Calculations on a Siᵢ center in β-Si₃N₄ (defect charge +2, C1 point symmetry) with HSE06 at r²SCAN's lattice yield a mean distance from Si to 2 N neighbours (for the defect's Si) of 2.064 Å.